Q: What does r²SCAN+rVV10 shifted to the HSE06 gap give for C21H17AsO (P21)?
A: The direct-transition absorption onset at α = 1 × 10⁴ cm⁻¹ is 3.27 eV, the calculated absorption threshold measured from the band-gap energy is 0.04 eV, the direct-transition absorption onset at α = 10 × 10⁴ cm⁻¹ is 3.27 eV, the α at 589 nm (direct transitions only) is 0.00 per μm and the maximum theoretical PV efficiency for a 0.5-micrometer-thick absorber (direct absorption only) is 2.0 %.

Q: What does r²SCAN+U shifted to the HSE06 gap give for Mn₂Si₄O₁₁ (P1̄, no. 2)?
A: The direct-transition absorption onset at α = 1 × 10⁴ cm⁻¹ is 3.96 eV, the calculated absorption threshold measured from the band-gap energy is 0.14 eV, the direct-transition absorption onset at α = 10 × 10⁴ cm⁻¹ is 4.16 eV, the α at 589 nm (direct transitions only) is 0.00 per μm and the maximum theoretical PV efficiency for a 0.5-micrometer-thick absorber (direct absorption only) is 0.0 %.

Task: estimate the r²SCAN+rVV10 shifted to the HSE06 gap result for SmPrK₂S₄ (P2/m, no. 10) (remark: 4f levels left out).
Answer: direct-transition absorption onset at α = 1 × 10⁴ cm⁻¹ 3.58 eV, calculated absorption threshold measured from the band-gap energy 0.47 eV, direct-transition absorption onset at α = 10 × 10⁴ cm⁻¹ 3.71 eV, α at 589 nm (direct transitions only) 0.00 per μm and maximum theoretical PV efficiency for a 0.5-micrometer-thick absorber (direct absorption only) 0.9 %

Task: estimate the r²SCAN shifted to the HSE06 gap result for BaSn2F6 (C2/c).
Answer: direct-transition absorption onset at α = 1 × 10⁴ cm⁻¹ 5.05 eV, calculated absorption threshold measured from the band-gap energy 0.14 eV, direct-transition absorption onset at α = 10 × 10⁴ cm⁻¹ 5.15 eV, α at 589 nm (direct transitions only) 0.00 per μm and maximum theoretical PV efficiency for a 0.5-micrometer-thick absorber (direct absorption only) 0.0 %

Q: What does r²SCAN+rVV10 shifted to the HSE06 gap give for PaCs₅S₅ (C2, no. 5)?
A: The direct-transition absorption onset at α = 1 × 10⁴ cm⁻¹ is 3.25 eV, the calculated absorption threshold measured from the band-gap energy is 0.11 eV, the direct-transition absorption onset at α = 10 × 10⁴ cm⁻¹ is 3.62 eV, the α at 589 nm (direct transitions only) is 0.00 per μm and the maximum theoretical PV efficiency for a 0.5-micrometer-thick absorber (direct absorption only) is 2.5 %.

Task: estimate the r²SCAN+rVV10 shifted to the HSE06 gap result for SiPF (R3m, no. 160).
Answer: direct-transition absorption onset at α = 1 × 10⁴ cm⁻¹ 4.00 eV, calculated absorption threshold measured from the band-gap energy 0.64 eV, direct-transition absorption onset at α = 10 × 10⁴ cm⁻¹ 4.51 eV, α at 589 nm (direct transitions only) 0.00 per μm and maximum theoretical PV efficiency for a 0.5-micrometer-thick absorber (direct absorption only) 0.2 %

Q: What does r²SCAN shifted to the HSE06 gap give for Hf₃O₃N₂ (Cmcm, no. 63)?
A: The direct-transition absorption onset at α = 1 × 10⁴ cm⁻¹ is 4.75 eV, the calculated absorption threshold measured from the band-gap energy is 0.17 eV, the direct-transition absorption onset at α = 10 × 10⁴ cm⁻¹ is 4.91 eV, the α at 589 nm (direct transitions only) is 0.00 per μm and the maximum theoretical PV efficiency for a 0.5-micrometer-thick absorber (direct absorption only) is 0.0 %.

Task: estimate the r²SCAN shifted to the HSE06 gap result for MgSrH₄ (Cmc2₁, no. 36).
Answer: direct-transition absorption onset at α = 1 × 10⁴ cm⁻¹ 4.43 eV, calculated absorption threshold measured from the band-gap energy 0.73 eV, direct-transition absorption onset at α = 10 × 10⁴ cm⁻¹ 4.85 eV, α at 589 nm (direct transitions only) 0.00 per μm and maximum theoretical PV efficiency for a 0.5-micrometer-thick absorber (direct absorption only) 0.0 %